Simulation summary

decomposition of adsorbed WO(C6H6) to adsorbed WO and adsorbed C6H6 on the W(110) surface
functional: rev-vdW-DF2
W-C distance in the transition state (breaking bond): 3.34 Å
magnitude of the transition state's imaginary frequency (rigid slab): 99 cm-1
net Bader charge on the adsorbate in the transition state: -1.52 e
zero-point correction to the forward barrier: -0.01 eV